Computed values

* amorphous SiO2 with a methylated surface, used as a model of SiOCH, having 2.8 Si-CH3 and 1.4 OH per square nanometer, reaction OH* + Si(nBu)(OH)3 → C4H11O3Si* + H2O (Si(nBu)(OH)3 = butyltrihydroxysilane), supercell area of 1.45 nm²: optB88-vdW//r2SCAN+rVV10 (remark: r2SCAN+rVV10 missed its lab check on barriers; one patch of a glass that a learned potential made; the slab may have a lower form) activation barrier from the adsorbed state 1.57 eV, transition-state energy relative to the separated reactants 0.20 eV
* gas-phase reaction Ge(NiPr2)4 → GeH(NiPr2)3 + iPrN=CMe2: transition-state theory on r2SCAN-D4//PBE0-D3(BJ) (remark: not checked against measurements) log10 of the high-pressure-limit unimolecular rate constant k∞ in s⁻¹ at 200 °C -13.2, log10 of the high-pressure-limit unimolecular rate constant k∞ in s⁻¹ at 300 °C -8.6, log10 of the high-pressure-limit unimolecular rate constant k∞ in s⁻¹ at 400 °C -5.3
* near-interface Ga dangling bond with three N back-bonds at Al2SiO5/GaN(0001), d = 0.8 Å into GaN, interface 1: Ga-polar GaN(0001)/Al2SiO5: HSE06 (remark: one site in one model; this method failed its lab check on Si and SiC) vertical CTL from q = 0 to q = +1 with respect to the GaN VBM 1.77 eV, E(q = +1, geometry of q = 0) − E(q = +1, relaxed geometry) 1.15 eV, ΔQ between the relaxed geometries of charge states +1 and 0 3.9 amu^½ Å
* isolated system of one neutral potassium atom and one neutral antimony atom, most stable electronic state found, E = 0 for the dissociated atoms: scalar-relativistic ωB97M-V (remark: not checked against measurements) pair potential V(r) at r = 0.25 Å 10034.7 eV, pair potential V(r) at r = 0.3 Å 6633.0 eV, pair potential V(r) at r = 0.35 Å 4476.6 eV, pair potential V(r) at r = 0.4 Å 3146.7 eV, pair potential V(r) at r = 0.45 Å 2288.8 eV, pair potential V(r) at r = 0.5 Å 1716.3 eV
* Ir(111), with a quarter layer of O in fcc hollows (2×2), surface Ir atom (bonded to 9 Ir, and to F of the adsorbate; 1.2 Å below the adsorbate-free surface's top heavy atom; one of 3 alike) beside reacted NF3 (split into NO (with O from the slab, with no bond to the surface) and 3 × F (on Ir)), coverage 0.98 per nm²: r2SCAN on r2SCAN+rVV10 geometries (remark: other products may be lower) Bader atomic charge q(Ir) in the electronic ground state 0.33 e, Bader atomic charge q(Ir) in the core-hole final state, hole charge counted 0.14 e, range of initial-state Ir 4f7/2 core-level shifts among like atoms (max − min) 0.21 eV
* gaseous (SiH3)2O, name: disiloxane: ωB97M-V//ωB97X-D3(BJ) H 1s component of the MO emptied upon vertical ionization 46 %, O 2p component of the MO emptied upon vertical ionization 42 %, Si 3p component of the MO emptied upon vertical ionization 9 %, RMS radius of the orbital vacated by vertical ionization 2.0 Å
* interstitial O in amorphous Ga-Zn oxide (Ga:Zn = 2:1), at a site where it rests at charge 0 as a peroxide ion, with O bonded to Ga at 1.94 Å, Ga at 1.96 Å, and O bonded to Ga at 1.89 Å, Zn at 2.33 Å: HISS (remark: a learned potential made the glass; not checked against measurements, and a related check on crystals missed; one site in one model) (0/2−) transition level below the conduction band 2.11 eV, (0/2−) transition level above the valence band 1.68 eV
* a-InGaZnO4 (cooling rate 3 K/ps), Ga atom (bonded to 5 O at 1.89 to 2.04 Å), sample 3, generated by quenching, no defect introduced: LAK on r2SCAN geometries (remark: such values missed their lab check; a learned potential made the glass; the sign means little, as η is near 1) ⁷¹Ga quadrupolar coupling constant C_Q -8.5 MHz
* dissociation of adsorbed CH3CH2CH2CH2 into adsorbed CH3CH2CH2CH and H on the Co/Si-terminated CoSi(100) surface: r2SCAN+rVV10//rev-vdW-DF2 (remark: the same calculation in rev-vdW-DF2 missed its lab check; the slab's lower magnetic state isn't used) activation barrier relative to the adsorbed reactant 0.53 eV
* amorphous Al2O3 film surface with an areal OH density of 7.2/nm², ethanethiol adsorbed, supercell area of 1.11 nm²: r2SCAN+rVV10 (remark: one patch of a glass that a learned potential made; the slab has a lower form) difference in cell dipole moment, after minus before adsorption (positive if its positive end points outward) 0.35 e Å, zero-point energy correction to the adsorption energy 0.06 eV, entropy change on adsorption (harmonic approximation, 250 °C, 1 bar) -168 J/(mol K)
* reaction Mo(OH)Cl4* + H* → MoCl4* + H2O* on the Mo(110) surface: rev-vdW-DF2 (remark: this method missed its lab check; only an estimate, as no saddle converged) activation energy E_a (reference: reactants adsorbed separately) 0.90 eV
* clean (110) surface of tungsten, reaction [CHO2]* + MoCl5 → Cl* + [CHO2]MoCl4* at a full inhibitor layer of HCOOH (bound by HCOOH → CHO2* + ½ H2; 7.4 per nm²), less one molecule per cell,, supercell area of 1.48 nm²: r2SCAN+rVV10 q_B(reacting W, TS) from Bader charge analysis 0.31 e, q_B(reacting O, TS) from Bader charge analysis -1.21 e, q_B(reacting Mo, TS) from Bader charge analysis 1.95 e, q_B(reacting Cl, TS) from Bader charge analysis -0.55 e
* gas-phase dissociation AcOnBu → CH3CH2CH2CH2OCO + CH3, parent molecule: butyl acetate: r2SCAN-D4//ωB97X-D3(BJ) (remark: not checked against measurements) bond cleavage energy at 0 K 3.69 eV
* the reaction AlHBr* → AlBr* + H* on Al/Sc-terminated Al3Sc(111): harmonic transition-state theory on r2SCAN+rVV10//rev-vdW-DF2 (remark: the same calculation in rev-vdW-DF2 missed its lab check on barriers) log10 of the forward rate constant in s⁻¹ at 200 °C 10.2, log10 of the forward rate constant in s⁻¹ at 300 °C 10.7, log10 of the forward rate constant in s⁻¹ at 400 °C 11.1, log10 of the reverse rate coefficient in s⁻¹ per surface site at 300 °C, for unit coverages of the reacting species 8.1
* amorphous InGaZnO_x (In/Ga/Zn molar ratio 1/3/2), Ga atom (bonded to 4 O; 3.78 Å from the defect) at interstitial H (charge +1; as a hydroxyl; nearest metals Ga at 2.5 Å, Zn at 2.7 Å, In at 2.8 Å, Ga at 3.4 Å and Ga at 3.4 Å): r2SCAN (remark: not checked against measurements; a learned potential made the glass; without the cell's charged background, about 0.2 eV higher per unit of positive charge; with the core hole its sign may differ) ΔE_B(Ga 1s, initial state) with respect to the pristine-film Ga average 0.37 eV, initial-state ΔBE(Ga 1s) vs. the same atom without the defect 0.06 eV
* Si(111), with one H on each top Si atom, etch step (*Si)3Si• + Cl2(g) → (*Si)3SiCl + Cl(g) (the dangling bond taking Cl from Cl2), 1.15 nm² cell: rev-vdW-DF2//r2SCAN+rVV10 (remark: r2SCAN+rVV10 missed its lab check on barriers; no saddle was found; other bonds change too; semilocal DFT tends to lower or remove radicals' barriers; the barrier from the intact adsorbed state is unknown) overall activation energy (maximum energy rise from any state to any later state, desorption included) 1.60 eV
* the aqueous reaction SiH2(NH2)(NHSiH3) + H2O → SiH2(OH)(NH2) + SiH3(NH2), undissociated molecules at 1 mol/L in pure water, no explicit solvent: r2SCAN-D4/SMD//B3LYP-D4 (remark: checked against only a few measurements) ΔG of reaction (25 °C) -41.1 kJ/mol
* reaction ZnCl2(CO)(g) → ZnCl2(g) + CO(g): B2GP-PLYP-D3(BJ)//ωB97X-D3(BJ) (remark: not checked against measurements) bond cleavage energy at 0 K 0.17 eV
* gas-phase dissociative ionization e⁻ + Ru(EtCp)2 → Ru(EtCp)⁺ + EtCp + 2 e⁻: PBE0-D3(BJ)//ωB97X-D3(BJ) (remark: not checked against measurements) reaction threshold energy from thermochemistry at 0 K 11.35 eV
* clean (0001) surface of ruthenium, reaction HfCp(NMe2)3 → C11H22HfN3* + H* (by C-H scission; HfCp(NMe2)3 = (cyclopentadienyl)tris(dimethylamido)hafnium) at a full inhibitor layer of diethyl sulfide (bound by Et2S → C2H5S* + C2H5*; 2.5 per nm²), less one molecule per cell,, supercell area of 1.57 nm²: r2SCAN+rVV10 q_B(reacting Ru, TS) from Bader charge analysis 0.07 e, q_B(reacting C, TS) from Bader charge analysis -0.32 e, q_B(reacting H, TS) from Bader charge analysis -0.01 e
* gaseous RuF2(NH2)⁺, cation of: amidodifluororuthenium: ωB97M-V//ωB97X-D3(BJ) spin degeneracy of the electronic ground state 3
* structurally amorphous Ru65Al35, rapidly cooled from the liquid state: r2SCAN on PBEsol geometries (remark: a learned potential made the glass) rough relative contribution of ruthenium to the PDOS at the Fermi level 99 %, rough relative contribution of aluminum to the PDOS at the Fermi level 1 %
* clean (111) surface of copper, reaction Hf(OiPr)4 → C12H27HfO4* + H* (by C-H scission; Hf(OiPr)4 = tetraisopropoxohafnium) at a full inhibitor layer of acetylacetone (enol) (bound by Hacac → C5H7O2* + ½ H2; 2.7 per nm²), supercell area of 1.48 nm²: rev-vdW-DF2//r2SCAN+rVV10 (remark: not checked against measurements; an unconfirmed saddle; the inhibitors move aside, over an unknown barrier) transition-state energy relative to the separated reactants 0.27 eV, activation barrier from the adsorbed state 1.01 eV, transition-state destabilization by the inhibitor (positive if raised), inhibited minus uninhibited surface at their respective best sites 0.67 eV
* Bi(SiH3)2⁺ + SiH3⁻ channel in the electron-impact ion-pair dissociation of gas-phase Bi(SiH3)3: B2GP-PLYP-D3(BJ)//ωB97X-D3(BJ) (remark: not checked against measurements) reaction threshold energy from thermochemistry at 0 K 8.50 eV